At the rev-vdW-DF2 level, the elementary step Ni(CO)4* ⟶ Ni(CO)3* + CO* on NiSi2(111) (Si termination) precovered with 5.2 CO/nm² (1.15 nm² cell) (remark: the surface itself rearranges) shows a dTS(Ni-C), breaking bond of 2.33 Å, a magnitude of the imaginary frequency at the transition state in the rigid-slab approximation of 118 1/cm, a q_ads(TS), net Bader charge of -1.00 e and a ΔZPE‡ (forward) of -0.05 eV.
At the rev-vdW-DF2 level, the reaction NiCp(NO)* → Ni(NO)* + (Cp)* on Ni-terminated δ-Ni2Si(100) (axes b < a < c) precovered with 13.4 Si per nm² (1.05 nm² cell) (remark: the barrier may be too high, as the path starts above the reactants' lowest state; the surface itself rearranges; DFT didn't follow the whole path) shows a dTS(Ni-C), breaking bond of 2.07 Å, a magnitude of the imaginary frequency at the transition state in the rigid-slab approximation of 61 1/cm, a q_ads(TS), net Bader charge of -1.86 e and a ΔZPE‡ (forward) of -0.09 eV.
According to rev-vdW-DF2, the reaction Ni(CH2CHCH2)* + H* → Ni* + CH3CHCH2* on Ni/Si-terminated NiSi(010) (axes b < a < c) has a dTS(Ni-C), breaking bond of 2.08 Å, a forming C-H bond distance at the TS of 1.45 Å, a magnitude of the imaginary frequency at the transition state in the rigid-slab approximation of 824 1/cm, a q_ads(TS), net Bader charge of -0.74 e and a ΔZPE‡ (forward) of -0.04 eV.
According to rev-vdW-DF2, the reaction Ni(CH3CH(CH2)CH3)Cl* → NiCl* + CH3CH(CH2)CH3* on Al-terminated Ni2Al3(10-11) has a dTS(Ni-C), breaking bond of 2.50 Å, a magnitude of the imaginary frequency at the transition state in the rigid-slab approximation of 59 1/cm, a q_ads(TS), net Bader charge of -2.84 e and a ΔZPE‡ (forward) of 0.00 eV.